First-principles data

1. C8H10BrNO (space group P-1, No. 2): SevenNet-0+D3(BJ) (machine-learned potential) ΔH_f -0.3 eV/atom
2. Fe2WCSn (space group P4/mmm, No. 123): HSE ΔH_f 0.3 eV/atom
3. CuTi6P2 (space group P-62m, No. 189): HSE ΔH_f -0.8 eV/atom
4. BaRuGeO6 (space group P312): vdW-DF-C09 (remark: doubtful: it includes the strain energy of another functional's geometry) ΔH_f -1.8 eV/atom
5. Ge2Se3 (space group Pnma): r2SCAN+rVV10 ΔH_f -0.2 eV/atom
6. FeLuNSe (space group P4/mmm, No. 123): OFR2 (remark: not the ground state) ΔH_f -0.7 eV/atom
7. In4BaO7 (space group Pmmn, No. 59): SevenNet-l3i5 (machine-learned potential) ΔH_f -1.7 eV/atom
8. BiMoTi2Zr4 (space group Amm2, No. 38): SOGGA11 (remark: doubtful: it includes the strain energy of another functional's geometry) ΔH_f -0.1 eV/atom
9. Ga2NiFe4 (space group R-3m, No. 166): optB88-vdW (remark: doubtful: it includes the strain energy of another functional's geometry) ΔH_f -0.2 eV/atom
10. Co3Ir3Nb2 (space group P-6m2, No. 187): GGA-PBEsol ΔH_f -0.4 eV/atom
11. PdPt5B2 (space group Immm): GGA-PBEsol ΔH_f -0.2 eV/atom
12. SnCuAu2 (space group P4/mmm, No. 123): PET-OMat-S (machine-learned potential) ΔH_f 0.0 eV/atom
13. Be2HgSeTe2 (space group C222, No. 21): MACE-MPA-0 (machine-learned potential) ΔH_f -0.1 eV/atom
14. Ag4InSn2Sb (space group I4/mmm): GGA-PBEsol ΔH_f 0.2 eV/atom
15. PtRh2ScB (space group P4/mmm, No. 123): PET-OMat-S (machine-learned potential) ΔH_f -0.8 eV/atom
16. Ti8C2N3 (space group C2/m, No. 12): SCAN (remark: doubtful: it includes the strain energy of another functional's geometry) ΔH_f -1.4 eV/atom